DFT results

TiIrP (titanium iridium phosphide) (space group P-62m), (10-10) surface, 5.4 Å film by r2SCAN -> surface energy 2.33 J/m2
NiGeO3 (space group R-3), (0001) surface, 4.5 Å film by LDA+U+SOC (remark: doubtful: it includes the strain energy of another functional's geometry) -> surface energy 1.12 J/m2
BeZnSn2As4 (beryllium zinc tin arsenide) (space group I-4), (100) surface, 11.4 Å film by r2SCAN -> surface energy 0.85 J/m2
ZrP2O7 (space group Pnnm), (001) surface, 5.4 Å film by PBEsol -> surface energy 0.94 J/m2
CoCu2 intermetallic (space group P-6m2), (11-20) surface, 7.4 Å film by r2SCAN -> surface energy 2.03 J/m2
TlPS3 (space group Immm), (110) surface, 10.2 Å film by optB88-vdW (remark: doubtful: it includes the strain energy of another functional's geometry) -> surface energy 0.20 J/m2
α-NbPt3, (100) surface, 4.6 Å film by PBEsol -> surface energy 2.11 J/m2
PdPtSb2 (palladium platinum antimonide) (space group P-3m1), (10-10) surface, 10.7 Å film by r²SCAN+SOC (remark: doubtful: it includes the strain energy of another functional's geometry) -> surface energy 0.70 J/m2
SrWGaO5 (strontium tungsten gallium oxide) (space group C2/c), (010) surface, 9.1 Å film by PET-MAD-S 1.6 (machine-learned potential) -> surface energy 0.70 J/m2
Zr3FeN (zirconium iron nitride) (space group Cmcm), (110) surface, 6.2 Å film by PBEsol -> surface energy 2.13 J/m2
Ti3W4 intermetallic (space group R-3m), (0001) surface, 12.7 Å film by HSE12s (remark: doubtful: it includes the strain energy of another functional's geometry) -> surface energy 3.49 J/m2
Hf3ZrBi2P2 (hafnium zirconium bismuth phosphide) (space group P3m1), (11-20) surface, 5.7 Å film by PBEsol -> surface energy 1.61 J/m2